Q: What does r2SCAN+rVV10 give for a free-standing HfO2 slab (parent phase: monoclinic P21/c, orientation: (-111), cation layers: 6) (with 2 adsorbed H2O per face in a 44 Å² surface unit cell) (remark: not checked against measurements; sensitive to the arrangement of H; the k-mesh can miss a band edge)?
A: The electron affinity (EA) based on the bulk conduction band edge, averaged over the top and bottom surfaces is 1.95 eV.

Task: estimate the one-shot HSE06 on r2SCAN+rVV10 orbitals and geometries result for an unsupported (010) nanosheet comprising 4 cationic layers of orthorhombic Pca21-Hf0.5Zr0.5O2 (polar axis along c, alternating Hf and Zr planes, 2 H2O adsorbed per 27 Å² surface cell on each side) (remark: not checked against measurements; sensitive to the arrangement of H; the k-mesh can miss a band edge).
Answer: E_vac − E_CBM averaged over both faces 2.16 eV

Q: What does one-shot HSE06 on r2SCAN+rVV10 orbitals and geometries give for a free-standing (001) film of 6 cation layers cut from α-PbO2-type (Pbcn) GeO2 (indexed on a 4.3 × 5.3 × 4.8 Å cell, 2×1 cell, with 2 HF taken up on each face per 46 Å² cell) (remark: not checked against measurements; sensitive to the arrangement of H; the k-mesh can miss a band edge)?
A: The electron affinity (EA) based on the bulk conduction band edge, averaged over the top and bottom surfaces is 5.51 eV.

Task: estimate the one-shot HSE06 on r2SCAN+rVV10 orbitals and geometries result for an unsupported (210) thin film of brookite-phase TiO2 with 4 cation layers (reference cell for hkl: 9.2 × 5.4 × 5.1 Å, adsorbate loading per face: 7 H2O per 73 Å²) (remark: not checked against measurements; some molecules are loosely bound and turn easily; sensitive to the arrangement of H; one-shot gaps come out too wide in this compound; the k-mesh can miss a band edge).
Answer: E_vac − E_CBM averaged over both faces 3.16 eV and computed band gap (counting any surface states) 4.33 eV

Q: What does one-shot HSE06 on r2SCAN+rVV10 orbitals and geometries give for a free-standing (101) film of 6 cation layers cut from anatase (I41/amd) TiO2 (2×1 cell, bare, doped with 2 Sm for Ti and 1 O vacancy per 39 Å² cell, dopants in the second cation layer) (remark: not checked against measurements; one-shot gaps come out too wide in this compound; the k-mesh can miss a band edge; 4f levels left out)?
A: The dopant-side electron affinity is 3.55 eV, the χ (surface far from the dopants) is 4.12 eV and the computed band gap (counting any surface states) is 4.27 eV.

Q: What does r2SCAN+rVV10 give for a freestanding ZnO thin film with (100) surfaces and 8 cation layers derived from the Fm-3m rocksalt structure (2×2 slab, coverage of 4 H2O per 36 Å² on each face) (remark: not checked against measurements; sensitive to the arrangement of H; the k-mesh can miss a band edge)?
A: The electron affinity (EA) based on the bulk conduction band edge, averaged over the top and bottom surfaces is 4.28 eV.

Task: estimate the r2SCAN+rVV10 result for an unsupported (101) nanosheet comprising 8 cationic layers of orthorhombic Pca21-ZrO2 (polar c axis, 2 N substituting 3 O, 1 times on each face per 37 Å² cell, positive and negative faces as set by the polarization at the cut) (remark: not checked against measurements; the film left that phase as it relaxed, and what it became depends on the search; the k-mesh can miss a band edge).
Answer: electron affinity (EA) on the face with positive polarisation charge 1.47 eV, depth of the conduction band minimum below the vacuum level of the negative polar face 1.46 eV and computed band gap (counting any surface states) 3.82 eV